r2SCAN+rVV10 run on Cs2PbCuCl5 (Cmc21) finished: field gradient Vzz (Pb) = -7.39 ×10²¹ V/m², field gradient's asymmetry (Pb) = 0.63, field gradient Vzz (Cu) = 11.6 ×10²¹ V/m², field gradient's asymmetry (Cu) = 0.16, quadrupole coupling size (Cu) = 61.9 MHz, highest NQR line (Cu) = 31.1 MHz